Calculated properties

[r2SCAN+rVV10] C16H16BrF3O2 in P21: valence-band separation Ev1 − Ev2 = 0.04 eV
[r2SCAN+U] Ca2FeSbO6 in I4/m: magnetic moment per atom = 0.00 μB per atom
[r2SCAN+U] monoclinic strontium copper iridium oxide SrCuIrO₅ in C2/c: magnetic moment per atom = 0.00 μB per atom
[r²SCAN] orthorhombic titanium ruthenium oxide TiRu₇O₁₆ in Immm: μ0M = 0.090 T, spin polarization at EF = -2 %